Calculated properties

Task: estimate the r2SCAN meta-GGA result for the Ta-B pair (Ta on Cu's site and interstitial B) in Cu (Fm-3m) (108-site supercell, 2.44 Å apart, sharing 3 host neighbours, B beside 6 Cu).
Answer: change in relaxation volume upon pair formation -0.4 Å^3, maximum host-atom displacement 0.40 Å, net Bader charge of tantalum 1.28 e, minimum Ta-Cu distance 2.62 Å, displacement of Ta from the ideal lattice site 0.21 Å and net Bader charge of boron -0.40 e